[SOGGA] SnPb₂Br₆ (space group R3̄m): calculated maximum bandgap in the neighbourhood of the Fermi energy = 1.982 eV, calculated energy gap between occupied and unoccupied states = 1.982 eV